transition-state theory on r²SCAN+rVV10 gives the reaction Si2Cl6(g) + H* → SiCl3* + SiHCl3(g) (exchange with a surface group; the two bonds swap partners) at a surface Ge atom next to Si on H:Si(001)-2×1 (2.36 nm² cell) (remark: not checked against measurements; a lower path may exist) a log10 of the rate constant of crossing the barrier in s⁻¹ (from the adsorbed state, 800 °C) of 2.5 and a log10 of the rate constant of crossing the barrier in s⁻¹ (from the adsorbed state, 1000 °C) of 4.2.